Calculated properties

## ordered GaP0.5Sb0.5 (P3m1)
GGA-PBEsol results
heat of formation: -0.2 eV per atom

## B19′ TiPd (010) surface, film thickness 13.6 Å
GGA-PBEsol results
surface formation energy: 2.0 J m⁻²

## Y4ZnGa3 (Imm2), (100) surface, 7.9 Å film
r2SCAN+rVV10 results
density of states N(E) averaged over approximately EF ± 0.2 eV: 0.701 states/eV per atom

## Y2NiGe3 (P6/mmm), neutral Ge_Ni center, periodic cell with 24 atoms
GGA-PBEsol results
density of states N(E) averaged over approximately EF ± 0.4 eV: 0.367 states/eV per atom